Calculated properties

[GGA-PBEsol] Mg₂GeSiO₆ (space group #146), neutral vacancy on the Ge sublattice, supercell of 40 atoms: net spin moment of the cell = 4 μB, largest spin moment on one atom = 0.448 μB
[r²SCAN] Al₂GeSiO₇ (space group #8), F dopant on an O site (site 5 of 5), x_F = 3.57%: net spin moment of the cell = 1 μB
[GGA-PBEsol] GaAlP₂ (space group #8), neutral vacancy on the P sublattice (site 3 of 6), supercell of 36 atoms (remark: doubtful: the moment doesn't fit the electron count, so bands are partly filled on this k-mesh): net spin moment of the cell = 0.772 μB, largest spin moment on one atom = 0.094 μB
[GGA-PBEsol] GaScAl2O6 (space group R3), Ge substituting for Sc, 1 in 4: net spin moment of the cell = 0.977 μB, largest spin moment on one atom = 0.307 μB
[GGA-PBEsol] SrTiO2Se (space group P4mm), neutral Se vacancy, 30-atom cell (remark: doubtful): net spin moment of the cell = 0.369 μB, largest spin moment on one atom = 0.283 μB
[GGA-PBEsol] zinc-blende GeC (space group #216), P dopant on a C site, x_P = 6.25% (remark: doubtful): net spin moment of the cell = 0.109 μB, largest spin moment on one atom = 0.002 μB
[GGA-PBEsol] ZrHfO4 (space group P-4m2), neutral Zr vacancy, 24-atom cell: net spin moment of the cell = 4 μB, largest spin moment on one atom = 0.615 μB
[SCAN] InAlN₂ (space group #156), neutral vacancy on the In sublattice (site 3 of 3), supercell of 36 atoms: net spin moment of the cell = 2.969 μB, largest spin moment on one atom = 0.554 μB
[r2SCAN+D3(BJ)] Sn₂S₃Se (space group #166), Bi dopant on a Se site, substitution level 1/4 (remark: doubtful: the moment doesn't fit the electron count, so bands are partly filled on this k-mesh): net spin moment of the cell = 0.678 μB, largest spin moment on one atom = 0.142 μB
[r²SCAN] MgZnGeO₄ (space group #74), Cu dopant on a Zn site, substitution level 1/4: net spin moment of the cell = 1 μB, largest spin moment on one atom = 0.686 μB
[RPBE] willemite-II Si₃N₄, O dopant on a N site, x_O = 6.25% (remark: doubtful): net spin moment of the cell = 0.343 μB, largest spin moment on one atom = 0.037 μB
[LDA] GeSi₃O₈ (space group #5), N dopant on an O site (site 2 of 4), x_N = 6.25%: net spin moment of the cell = 1 μB, largest spin moment on one atom = 0.300 μB
[GGA-PBE] half-Heusler YNiBi (space group #216), neutral Y self-interstitial, supercell of 24 atoms (remark: doubtful: the moment doesn't fit the electron count, so bands are partly filled on this k-mesh): net spin moment of the cell = 0.610 μB, largest spin moment on one atom = 0.051 μB
[PW91] Ga₂AlN₃ (space group #156), neutral vacancy on the Al sublattice, supercell of 24 atoms: net spin moment of the cell = 3 μB, largest spin moment on one atom = 0.669 μB
[LDA] Ge₃Si₃N₈ (space group #174), neutral vacancy on the N sublattice (next to 3 Si), supercell of 28 atoms (remark: doubtful: the moment doesn't fit the electron count, so bands are partly filled on this k-mesh): net spin moment of the cell = 0.546 μB, largest spin moment on one atom = 0.055 μB
[GGA-PBEsol] Mn₂V₂O₇ (space group #12), neutral vacancy on the O sublattice (3-fold site), supercell of 33 atoms: net spin moment of the cell = 32 μB, largest spin moment on one atom = 3.735 μB
[PBEsol+D3(BJ)] wurtzite AlN, Pb dopant on an Al site, 1-in-18 doping, with -1.5% equibiaxial strain parallel to (0001): net spin moment of the cell = 0.938 μB, largest spin moment on one atom = 0.192 μB
[GGA-PBEsol] Y2TaNbO8 (space group C2), N substituting for O (site 4 of 4), 1 in 16: net spin moment of the cell = 1 μB, largest spin moment on one atom = 0.514 μB
[AM05] half-Heusler ZrCoSb, Te dopant on a Sb site, substitution level 1/8 (remark: doubtful): net spin moment of the cell = 0.033 μB, largest spin moment on one atom = 0.004 μB
[GGA-PBEsol] H₂FeO₂, Mn dopant on a Fe site in a sheet, substitution level 1/7: net spin moment of the cell = 29 μB, largest spin moment on one atom = 4.453 μB
[r2SCAN+rVV10] GaSc₃O₆ (space group #148), Pb dopant on a Sc site (site 1 of 2), substitution level 1/12: net spin moment of the cell = 1 μB, largest spin moment on one atom = 0.169 μB
[GGA-PBEsol] GaAl3N4 (space group C222), neutral Al vacancy (site 2 of 2), under -2.4% of biaxial strain in the (110) plane ({100} on the underlying cubic axes), 32-atom cell (remark: doubtful: the cell, or its vacuum, may be too small for this result): net spin moment of the cell = 0.498 μB, largest spin moment on one atom = 0.161 μB
[PBEsol+U] Zn₄GeSiO₈ (space group #156), N dopant on an O site (site 3 of 4), substitution level 1/16: net spin moment of the cell = 0.999 μB, largest spin moment on one atom = 0.377 μB
[r²SCAN] AuCrS₂ (space group #166), neutral vacancy on the S sublattice, supercell of 32 atoms: net spin moment of the cell = 0.000 μB, largest spin moment on one atom = 2.991 μB
[LDA] ScBi₂FeO₆ (space group #146), Mn dopant on a Fe site, substitution level 1/4 (remark: not the ground state): net spin moment of the cell = 19 μB, largest spin moment on one atom = 4.082 μB
[LDA] NaScCl₄ (space group #60), Se dopant on a Cl site (next to 1 Sc), substitution level 1/16: net spin moment of the cell = 1.001 μB, largest spin moment on one atom = 0.482 μB
[GGA-PBE] Si2N2O (space group Cmc21), Bi substituting for Si, 8.33% Bi: net spin moment of the cell = 1 μB, largest spin moment on one atom = 0.177 μB
[GGA-PBE] Cd₂MnS₃ (space group #156), P dopant on a S site (next to 3 Cd and 1 Mn), substitution level 1/12 (remark: not the ground state): net spin moment of the cell = 19 μB, largest spin moment on one atom = 4.070 μB
[r²SCAN] ZnO (space group #139), neutral vacancy on the Zn sublattice, (001)-oriented, in-plane biaxial strain of -0.8%, supercell size 32 atoms: net spin moment of the cell = 1.908 μB, largest spin moment on one atom = 0.128 μB
[GGA-PBEsol] TiVFe2 (space group P4/mmm), Sc substituting for Ti, under +1% of biaxial strain in the (001) plane, 25% Sc: net spin moment of the cell = 2.057 μB, largest spin moment on one atom = 0.450 μB
[GGA-PBE] Ba₂LaRuO₆ (space group #148), Ca dopant on a La site, substitution level 1/4 (remark: doubtful: the moment doesn't fit the electron count, so bands are partly filled on this k-mesh): net spin moment of the cell = 8.783 μB, largest spin moment on one atom = 1.863 μB
[r²SCAN] YSc₂N₃ (space group #12), neutral vacancy on the Sc sublattice (site 1 of 2), supercell of 24 atoms (remark: doubtful: the moment doesn't fit the electron count, so bands are partly filled on this k-mesh): net spin moment of the cell = 2.874 μB, largest spin moment on one atom = 0.411 μB